Simulation summary

crystal; space group; case; method; calculated band gap [eV]; expt.
WMo; Amm2; (010) surface, 8.9 Å film; v2-sregTM; 0.00; -
trizirconium tetranitride (Zr3N4); R-3m, No. 166; (11-20) slab, 6.8 Å slab; PBEsol; 1.27; bulk Zr3N4 (cubic (c-Zr3N4), I-43d): band gap 1.6 eV
Pd2AsTe; P-6m2, No. 187; (11-20) slab, 7.9 Å slab; HSEsol; 0.00; -
Si2PN; P2/m, No. 10; -; r2SCAN0; 1.62; -
Fe3Co2; P4/mmm, No. 123; (110) slab, 5.9 Å slab; HSE06; 0.00; -
MgAsTe2Br; C2/m, No. 12; -; r2SCAN; 1.02; -
ordered Sc2Te2.25Se0.75; Pm, No. 6; -; HSE06; 0.67; -
PtSiS; -; (100) film, about 9 Å thick, with Te for the outermost S; HSE06; 0.65; -
Ni2Sn3; -; (0001) film, thickness ≈ 11 Å, Pd substituted for the outermost Ni; HSE12; 0.00; -
Pt5Zn4Ga; P4/mmm; (110) surface, 8.0 Å film; r2SCAN; 0.00; -
Si2CSn; Fmm2; (100) surface, 9.2 Å film; HISS; 1.39; -
nickel diantimonide (NiSb2); Pa-3, No. 205; -; HSE06; 0.00; -
PtNiZn3; C2/c; -; WC; 0.00; -
Co3Ni; R-3m, No. 166; (11-20) slab, 6.1 Å slab; HSE06; 0.00; -
AuCuIn; I4/mmm, No. 139; (001) slab, 20.4 Å slab; r2SCAN+SOC; 0.00; -
Co3Pt2Al; -; (110) film, approximately 8 Å in thickness, {110}-oriented in the parent tetragonal frame, copper in place of the outermost aluminum; HSE06; 0.00; -
Tl2Cu2GeTe4; Fmm2, No. 42; (110) slab, 12.4 Å slab; HSE06; 1.30; -
cadmium diiodide (CdI2); R-3m, No. 166; sheet, 4-layer-thick film; SCAN+rVV10; 2.73; bulk CdI2 (phase not stated): band gap 3.1 eV (bulk)
TiRh2Sn; I4/mmm, No. 139; (100) slab, 4.1 Å slab; HSE06; 0.00; -
BaAg2HfSe4; I222, No. 23; (100) slab, 10.0 Å slab; sX-LDA; 1.32; -
LuPtP; P-6m2, No. 187; -; PBEsol; 0.00; -
CaNi2Ga2; P4/nmm, No. 129; (100) slab, 4.1 Å slab; mBEEF; 0.00; -
YMoN3; Ama2, No. 40; (100) slab, 3.7 Å slab; r2SCAN+SOC; 1.68; -
EuHfS3; Pnma, No. 62; -; PBEsol; 0.00; -
SrMg2Pt; Cmcm, No. 63; (001) slab, 16.2 Å slab; vdW-DF-C09; 0.00; -
ordered In0.25Al0.75Sb; R3m, No. 160; (11-20) slab, 6.6 Å slab; HSE06; 0.60; -
LaGa3Al; I4mm; (100) surface, 6.7 Å film; HSEsol; 0.00; -
NbW3Mo2; Imma, No. 74; (110) slab, 4.0 Å slab; r2SCAN+SOC; 0.00; -
Rb4Hg2O; C2/m, No. 12; (110) slab, 8.2 Å slab; HISS; 0.00; -
cadmium(II) telluride (CdTe); Pbca, No. 61; (100) slab, 7.8 Å slab; HSE06; 1.77; bulk CdTe (F-43m): band gap 1.5 eV (bulk)
NaICl2; P6_3/mmc, No. 194; (10-10) slab, 15.2 Å slab; HSE06; 2.53; -
Nb2Mo3Se10; Cm, No. 8; -; rev-vdW-DF2; 0.00; -